* Cs₂NaRuCl₆ (P3̄m1): r²SCAN+rVV10 enthalpy of formation -1.76 eV/atom
* CaPd₃P (P4/nmm): r²SCAN reflectivity (450 nm) 51 %, reflectivity (550 nm) 52 %, reflectivity (633 nm) 49 %, reflectivity (650 nm) 50 %